We ran r2SCAN+rVV10 on an unsupported 8-cation-layer (001) slab cleaved from ferroelectric o-HfO2 (Pca21) (polar axis [001], substitutions of 2 F for one O, 2 per side per 26 Å², surfaces named by the polarization before relaxation) (remark: not checked against measurements; the film left that phase as it relaxed, and what it became depends on the search) and found that its spacing between cation layers 7 and 8 (counted from the polarization's positive face) is 2.812 Å.
When F occupying the oxygen site in a-InGaZnO4 (O site, original bond lengths 1.89 Å (Ga), 2.07 Å (Zn), 2.13 Å (In), 2.15 Å (Zn)) is calculated with HSE06 (remark: a learned potential made the glass; not checked against measurements; one site in one model; includes a lasting rearrangement of the glass), the transition level below conduction band (+1/-1) is -0.60 eV.
When HfCl4 adsorbed on a full inhibitor layer of iodoethane (bound by EtI → C2H4* + I* + ½ H2; 2.5 per nm²), less one molecule per cell, on bare Ru(0001) (1.57 nm² cell, gas at 10 Pa) is calculated with transition-state theory on rev-vdW-DF2//r2SCAN+rVV10 (remark: not checked against measurements; with estimated vibrations), the log10 of the equilibrium fractional coverage by the intact molecule, ignoring reactions (250 °C) is 0.0.
When F occupying the oxygen site in a-In2O3 (charge -1, as a fluoride ion, with two electrons trapped near it, with F bonded to In at 2.10 Å, In at 2.20 Å) is calculated with r²SCAN (remark: a learned potential made the glass; in a larger cell the conduction band may take its electrons), the highest harmonic wavenumber of the defect's atoms, with the host held is 417 cm-1 and the Bader charge of that F is -0.80 e.
We ran r²SCAN on layered hexagonal (held flat) AlN with In on 4.17% of the cation sites (stress-free, one quasi-random Al46In2N48 cell) (remark: the same calculation in HSE06 missed its lab check) and found that its computed band gap (counting any defect levels) is 3.65 eV.
When rock-salt SnAs is calculated with TASK (remark: not checked against measurements), the Fermi surface area summed over both spins is 31.2 Å⁻², the mean Fermi velocity is 15.9 ×10⁵ m/s and the density of states at the Fermi level is 0.291 states/(eV atom).
When Li1 Pt1 (P-6m2) (relaxed using the r2SCAN functional) is calculated with r²SCAN, the mean Fermi velocity is 9.82 ×10⁵ m/s.
When H2 adsorbed on β-Si3N4(0001) with 6.0 OH and 6.0 NH per nm², carrying the product of O-H* + MoO2Br2 → O-MoO2Br* + HBr (lateral cell area: 1.50 nm²) is calculated with transition-state theory on ωB97M-V//r2SCAN+rVV10 (remark: not checked against measurements; the reference surface relaxed to a lower form; the slab has a lower form), the log10 of the rate constant of molecular desorption in s⁻¹ (250 °C) is 13.0, the log10 of the rate constant of molecular desorption in s⁻¹ (350 °C) is 13.0 and the log10 of the rate constant of molecular desorption in s⁻¹ (450 °C) is 13.0.